DFT results

Within HISS, FeRu3Co2Ni2 [Fmm2] is found to have a calculated band gap of 0.0 eV.